Calculations on randomly distributed substitutional Ge on W sites in wolfram (No. 229) (N_defects/N_sites = 6.0/100) with DFT-PBEsol yield a g(E_F), electronic density of states per atom at the Fermi level of 0.43 states/(eV atom).